DFT results

We ran r2SCAN molecular dynamics on the recoil ejection of F from the surface of rearranged form of amorphous SiO2 with F (kick along the outward normal to the F atom, which has 1 F-Si bond to the surface and is outermost, 1.45 nm² cell at 0 K, one trajectory after a recoil of 8.741 eV) (remark: a learned potential made the glass) and found that its kinetic energy of F along the surface normal at t = 5.93 fs is 6.92 eV, its kinetic energy of F along the surface normal at t = 12.92 fs is 4.46 eV, its kinetic energy of F along the surface normal at t = 21.68 fs is 2.58 eV, its kinetic energy of F along the surface normal at t = 32.79 fs is 1.55 eV, its kinetic energy of F along the surface normal at t = 46.16 fs is 1.07 eV and its kinetic energy of F along the surface normal at t = 61.28 fs is 0.85 eV.
When the recoil ejection of F from the surface of fluorine-terminated silicon (100) in the 2×1 reconstruction (one F at each end of every dimer) (kick 25° from the outward normal at a random open azimuth to the F atom, which has 1 F-Si bond to the surface and is outermost, 1.18 nm² cell at 0 K, one trajectory after a recoil of 7.344 eV) is calculated with r2SCAN molecular dynamics, the kinetic energy of F along the surface normal at t = 7.65 fs is 4.24 eV, the kinetic energy of F along the surface normal at t = 15.52 fs is 2.57 eV, the kinetic energy of F along the surface normal at t = 27.09 fs is 1.32 eV and the kinetic energy of F along the surface normal at t = 44.11 fs is 0.69 eV.